Simulation summary

Within HSE06 on r²SCAN geometries, Hf-doped β-Ga2O3 (C2/m, 8.33% of Ga sites substituted, 3.2×10²¹ cm⁻³) (neutral dopant in a periodic supercell, site coordinated by 6 O, undoped r2SCAN lattice parameters, without SOC) (remark: not checked against measurements) is found to have an energy shift of the top of the valence band on doping, with the cores of the host atoms lined up of -0.149 eV, a band-unfolding weight of the VBM state of 93 %, a Hf contribution to the valence band maximum of 0.2 %, a shift of the conduction band minimum on doping, referenced to the host atomic cores of -0.176 eV, a spectral weight retained by the conduction band edge of 95 % and a projection of the CBM state onto Hf of 2.2 %.

An O atom (bonded to 1 In, 1 Ga and 1 Zn; 3.11 Å from the defect) at an O vacancy holding two H (charge +2; as one H on metal and a hydroxyl; the missing O was bonded to 1 In, 1 Ga and 2 Zn; nearest metals In at 2.0 Å, Zn at 2.2 Å, Zn at 2.4 Å, Ga at 2.6 Å and Zn at 3.5 Å) in amorphous 1:1:2 indium-gallium-zinc oxide was studied in HSE06 on r²SCAN geometries (remark: such values missed their lab check; a learned potential made the glass; includes a lasting rearrangement of the glass), where its C_Q(¹⁷O) equals 4.70 MHz.